Computed values

Task: estimate the rev-vdW-DF2//r2SCAN+rVV10 result for the reaction Ru(EtCp)2 → C14H17Ru* + H* (by C-H scission; Ru(EtCp)2 = bis(ethylcyclopentadienyl)ruthenium) at a full inhibitor layer of aniline (bound by aniline → C6H6N* + ½ H2; 3.3 per nm²), less one molecule per cell, on pristine Ru(10-10) (surface cell area 0.92 nm²) (remark: not checked against measurements; crowded by its periodic images; its electronic state is in doubt; r2SCAN+rVV10's magnetism here may be an artefact).
Answer: activation barrier relative to the adsorbed state 0.50 eV

Task: estimate the rev-vdW-DF2//r2SCAN+rVV10 result for the reaction C5H7N2* + H2 → IMe + H* at a full inhibitor layer of 1,3-dimethylimidazol-2-ylidene (bound by IMe → C5H7N2* + ½ H2; 3.4 per nm²) on pristine Cu(111) (surface cell area 1.48 nm²) (remark: r2SCAN+rVV10 missed its lab check on layers' densities and losses; a higher saddle may lie on the way).
Answer: activation barrier relative to the adsorbed state 0.95 eV, transition-state energy relative to the separated reactants 0.89 eV and largest on-path barrier, referenced to a local minimum along the path 0.83 eV

Q: What does rev-vdW-DF2//r2SCAN+rVV10 give for the reaction Si2H6 → SiH2(SiH3)* + H* on amorphous HfO2 with 6.7 OH per nm² (1.19 nm² cell) (remark: r2SCAN+rVV10 missed its lab check on barriers; a lower path may exist; one patch of a glass that a learned potential made; other bonds change too; the saddle may be that of another motion)?
A: The activation barrier relative to the adsorbed state is 1.00 eV and the transition-state energy relative to the separated reactants is 0.50 eV.

Task: estimate the RPBE//r2SCAN+rVV10 result for the reaction Ru(acac)3 → C15H20O6Ru* + H* (by C-H scission; Ru(acac)3 = tris(acetylacetonato)ruthenium) on bare Co(0001) (1.47 nm² cell) (remark: r2SCAN+rVV10 missed its lab check on barriers; a higher saddle may lie on the way; crowded by its periodic images; the adsorbed molecule has a nearly broken bond).
Answer: activation barrier relative to the adsorbed state 1.15 eV

Task: estimate the RPBE//r2SCAN+rVV10 result for the reaction N-H* + Ru(EtCp)2 → N-Ru(EtCp)* + EtCpH (Ru(EtCp)2 = bis(ethylcyclopentadienyl)ruthenium) on θ-TaN(0001), with a full layer of NH in the places of the next N (surface cell area 0.89 nm²) (remark: r2SCAN+rVV10 missed its lab check on barriers; a structure isn't fully relaxed; crowded by its periodic images; its electronic state is in doubt).
Answer: activation barrier relative to the adsorbed state 4.10 eV and transition-state energy relative to the separated reactants 4.59 eV

Task: estimate the rev-vdW-DF2//r2SCAN+rVV10 result for the reaction N-H* + Hf(MeCp)2Me(OMe) → N-Hf(MeCp)2(OMe)* + CH4 (Hf(MeCp)2Me(OMe) = methoxo(methyl)bis(methylcyclopentadienyl)hafnium) on Si(100)-(2×1) with one Si–NH₂ and one Si–H per dimer and all Si–NH₂ sites along the same edge of the row (surface cell area 1.18 nm²) (remark: r2SCAN+rVV10 missed its lab check on barriers; crowded by its periodic images).
Answer: activation barrier relative to the adsorbed state 1.10 eV

Task: estimate the rev-vdW-DF2//r2SCAN+rVV10 result for the reaction Ru(EtCp)* + H2 → RuH(EtCp)* + H* (with that H on an atom that held the fragment) on β-Si3N4(0001) with 6.0 OH and 6.0 NH per nm², carrying the product of O-H* + Ru(EtCp)(NC4H4) → O-Ru(EtCp)* + pyrrole (1.50 nm² cell) (remark: not checked against measurements; the slab has a lower form).
Answer: activation barrier relative to the adsorbed state 1.08 eV, transition-state energy relative to the separated reactants 0.55 eV and energy of the adsorbed products relative to the separated reactants -0.05 eV

Q: What does rev-vdW-DF2//r2SCAN+rVV10 give for the reaction Mn(iPr-amd)2 → Mn(iPr-amd)* + iPr-amd* (Mn(iPr-amd)2 = bis(N,N'-diisopropylacetamidinato)manganese) on TiN(100) (clean surface) (surface cell area 1.78 nm²) (remark: r2SCAN+rVV10 missed its lab check on barriers; from a constrained structure, not a true saddle)?
A: The activation barrier relative to the adsorbed state is 0.94 eV and the transition-state energy relative to the separated reactants is -1.19 eV.

Q: What does ωB97M-V//r2SCAN+rVV10 give for the reaction Ru(PhEt)(Et-chd) → Ru(PhEt)* + Et-chd (Ru(PhEt)(Et-chd) = (1-ethyl-1,4-cyclohexadiene)(ethylbenzene)ruthenium) on Si-CH₃-terminated amorphous SiO₂ (4.1 groups per nm²) (surface cell area 1.45 nm²) (remark: r2SCAN+rVV10 missed its lab check on barriers; a lower path may exist; from a constrained structure, not a true saddle; may include the release of crowding strain; one patch of a glass that a learned potential made; the slab may have a lower form)?
A: The activation barrier relative to the adsorbed state is 2.82 eV and the transition-state energy relative to the separated reactants is 1.97 eV.

Task: estimate the optB88-vdW//r2SCAN+rVV10 result for the reaction CHO2* + H2 → HCOOH + H* at a full inhibitor layer of HCOOH (bound by HCOOH → CHO2* + ½ H2; 7.2 per nm²) on bare Mo(110) (1.54 nm² cell) (remark: r2SCAN+rVV10 missed its lab check on layers' densities and losses; a lower path may exist; the saddle may be that of another motion).
Answer: activation barrier relative to the adsorbed state 1.58 eV and transition-state energy relative to the separated reactants 1.45 eV

Task: estimate the rev-vdW-DF2//r2SCAN+rVV10 result for the reaction O-[C3H9Si]* + MoO2(acac)2 → O-MoO(acac)2(O[C3H9Si])* (MoO2(acac)2 = bis(acetylacetonato)dioxomolybdenum) at a full inhibitor layer of (dimethylamino)trimethylsilane (bound by SiMe3(NMe2) + H* → SiC3H9* + C2H7N; 2.7 per nm²), less one molecule per cell, on a-Al₂O₃ (7.2 OH/nm²) (surface cell area 1.11 nm²) (remark: not checked against measurements; an unconfirmed saddle; crowded by its periodic images; one patch of a glass that a learned potential made; the slab has a lower form).
Answer: activation barrier relative to the adsorbed state 2.54 eV

Q: What does rev-vdW-DF2//r2SCAN+rVV10 give for the reaction Mo(NtBu)2(NMe2)* + H2 → MoH(NtBu)2* + HNMe2 on Cu2O(100) with 5.6 bridging OH per nm² (a model of copper's native oxide), carrying the product of O-H* + Mo(NtBu)2(NMe2)2 → O-Mo(NtBu)2(NMe2)* + HNMe2 (surface cell area 1.43 nm²) (remark: not checked against measurements; a higher saddle may lie on the way; an approximate top, which may be no true saddle)?
A: The activation barrier relative to the adsorbed state is 0.91 eV and the transition-state energy relative to the separated reactants is 0.83 eV.

Task: estimate the rev-vdW-DF2//r2SCAN+rVV10 result for the reaction Ge-H* + MoF6 → Ge-MoF5* + HF on Ge(100) (2×1) reconstructed surface with every dimer atom capped by one H (surface cell area 1.28 nm²) (remark: r2SCAN+rVV10 missed its lab check on barriers; an electron probably moves on adsorption; the path was followed in a higher electronic state).
Answer: activation barrier relative to the adsorbed state 1.46 eV

Q: What does optB88-vdW//r2SCAN+rVV10 give for the reaction O-H* + HfCp(OMe)3 → O-Hf(OMe)3* + CpH (HfCp(OMe)3 = (cyclopentadienyl)trimethoxohafnium) on OH-terminated disordered RuO₂ layer on Ru(0001) at 3.8 OH/nm², modelling native ruthenium oxide (surface cell area 1.57 nm²) (remark: r2SCAN+rVV10 missed its lab check on barriers; includes a change of the surface's moments; includes a rearrangement of the surface; its electronic state is in doubt; one patch of a glass that a learned potential made)?
A: The activation barrier relative to the adsorbed state is 1.34 eV.

Task: estimate the r2SCAN+rVV10 result for the reaction MoO2Br* + H2 → MoHO2* + HBr on amorphous MoO₃ slab with 4.1 OH per nm², standing in for the native oxide on Mo, on which O-H* + MoO₂Br₂ → O-MoO₂Br* + HBr has taken place (surface cell area 1.46 nm²) (remark: not checked against measurements; one patch of a glass that a learned potential made; the precursor's own reaction is doubtful).
Answer: activation barrier relative to the adsorbed state 1.28 eV, transition-state energy relative to the separated reactants 1.21 eV, energy of the adsorbed products relative to the separated reactants 1.00 eV, reaction energy including product desorption, relative to the separated reactants 1.37 eV, overall reaction energy, separated reactants to separated products (annealed surface) 1.18 eV and desorption energy E_des of the gas-phase product 0.37 eV

Task: estimate the r2SCAN+rVV10 result for the reaction Mo(CO)2(NO)* + H2 → MoH(CO)2(NO)* + H* (with that H on an atom that held the fragment) on hydroxylated monoclinic ZrO2(-111), with 4.5 bridging OH per nm², carrying the product of O-H* + Mo(MeCp)(CO)2(NO) → O-Mo(CO)2(NO)* + MeCpH (1.33 nm² cell) (remark: not checked against measurements; the reference surface relaxed to a lower form).
Answer: activation barrier relative to the adsorbed state 0.45 eV, transition-state energy relative to the separated reactants 0.38 eV and energy of the adsorbed products relative to the separated reactants -0.92 eV

Task: estimate the HSE06-D3(BJ)//r2SCAN+rVV10 result for the reaction RuCp2 → Ru(C5H5)* + C5H5* (RuCp2 = bis(cyclopentadienyl)ruthenium) on amorphous InGaZnO4 with 6.9 OH per nm² (1.16 nm² cell) (remark: r2SCAN+rVV10 missed its lab check on barriers; one patch of a glass that a learned potential made; other bonds change too; the saddle may be that of another motion; the slab has a lower form).
Answer: activation barrier relative to the adsorbed state 2.69 eV and transition-state energy relative to the separated reactants 1.59 eV

Q: What does r2SCAN+rVV10 give for the reaction Mo(PhEt)2 → C16H19Mo* + H* (by C-H scission; Mo(PhEt)2 = bis(ethylbenzene)molybdenum) at a full inhibitor layer of aniline (bound by aniline → C6H6N* + ½ H2; 2.7 per nm²) on pristine W(110) (surface cell area 1.48 nm²) (remark: not checked against measurements)?
A: The activation barrier relative to the adsorbed state is 1.19 eV.

Task: estimate the optB88-vdW//r2SCAN+rVV10 result for the reaction Ru(EtCp)* + H2 → RuH(EtCp)* + H* (with that H on an atom that held the fragment) on amorphous WO3 with 4.1 OH per nm² (a model of tungsten's native oxide), carrying the product of O-H* + Ru(EtCp)(NC4H4) → O-Ru(EtCp)* + pyrrole (surface cell area 1.46 nm²) (remark: not checked against measurements; includes a rearrangement of the surface; one patch of a glass that a learned potential made; the reference surface relaxed to a lower form).
Answer: activation barrier relative to the adsorbed state 1.33 eV

Q: What does r2SCAN+rVV10 give for the reaction C4H10O3P* → C4H9O3P + H* at a full inhibitor layer of butylphosphonic acid (bound by BuPO3H2 → PC4H10O3* + ½ H2; 4.8 per nm²) on pristine Pt(111) (surface cell area 1.67 nm²) (remark: this method missed its lab check on layers' densities and losses; the reference surface relaxed to a lower form)?
A: The kinetic barrier is 0.86 eV and the reaction energy excluding product desorption is 0.50 eV.

Q: What does rev-vdW-DF2//r2SCAN+rVV10 give for the reaction O-H* + Ru(cymene)(chd) → O-Ru(cymene)(chd·H)* (Ru(cymene)(chd) = (1,3-cyclohexadiene)(p-cymene)ruthenium) on amorphous Ta2O5 with 4.7 OH per nm² (1.27 nm² cell) (remark: r2SCAN+rVV10 missed its lab check on barriers; a lower path may exist; one patch of a glass that a learned potential made; the slab has a lower form)?
A: The activation barrier relative to the adsorbed state is 0.91 eV and the transition-state energy relative to the separated reactants is -0.29 eV.

Task: estimate the HSE06-D3(BJ)//r2SCAN+rVV10 result for the reaction MoOF3* + H2 → MoHOF2* + HF on wurtzite CoO(0001) with 5.7 bridging OH per nm² (a model of cobalt's native oxide), carrying the product of MoOF4 → MoOF3* + F* (surface cell area 1.40 nm²) (remark: not checked against measurements; a lower path may exist; a spin crossing wasn't calculated; the precursor's own reaction is doubtful; the products lie above the transition state; the saddle covers only part of the step).
Answer: activation barrier relative to the adsorbed state 1.52 eV and transition-state energy relative to the separated reactants 1.40 eV

Task: estimate the optB88-vdW//r2SCAN+rVV10 result for the reaction O-H* + RuCp2 → O-Ru(C5H5)* + CpH (RuCp2 = bis(cyclopentadienyl)ruthenium) on amorphous Si2N2O with 1.7 NH2, 3.4 OH and 3.4 NH per nm² (1.18 nm² cell) (remark: r2SCAN+rVV10 missed its lab check on barriers; its edge-sharing tetrahedra may be unusually reactive; one patch of a glass that a learned potential made; the slab has a lower form).
Answer: activation barrier relative to the adsorbed state 2.12 eV and transition-state energy relative to the separated reactants 1.23 eV

Task: estimate the r2SCAN+rVV10 result for the reaction MoCl5 → MoCl4* + Cl* at a full inhibitor layer of (dimethylamino)trimethylsilane (bound by SiMe3(NMe2) → SiC5H14N* + ½ H2; 0.9 per nm²) on adsorbate-free (010) face of NiSi (Miller indices referred to the Pnma cell with b shortest) (surface cell area 1.13 nm²) (remark: not checked against measurements; an unconfirmed saddle; the slab has a lower form).
Answer: activation barrier relative to the adsorbed state 0.50 eV

Q: What does HSE06-D3(BJ)//r2SCAN+rVV10 give for the reaction C4H9S* + H* → BuSH at a full inhibitor layer of butanethiol (bound by BuSH + OH* → C4H9S* + H2O; 5.8 per nm²) on hydroxylated hexagonal La2O3(0001), with 10.0 OH per nm² (1.20 nm² cell) (remark: r2SCAN+rVV10 missed its lab check on layers' densities and losses; the slab has a lower form; the surface has many forms, and lower ones may exist)?
A: The kinetic barrier is 0.93 eV, the reaction energy excluding product desorption is 0.85 eV, the reaction energy to the separated products is 1.79 eV and the desorption energy E_des of the gas-phase product is 0.93 eV.

Task: estimate the rev-vdW-DF2//r2SCAN+rVV10 result for the reaction Ru(dmbd)(CO)3 → C9H9O3Ru* + H* (by C-H scission; Ru(dmbd)(CO)3 = tricarbonyl(2,3-dimethylbutadiene)ruthenium) on bare NiAl(110) (0.92 nm² cell) (remark: r2SCAN+rVV10 missed its lab check on barriers; other bonds change too; the adsorbed molecule has a nearly broken bond).
Answer: activation barrier relative to the adsorbed state 1.04 eV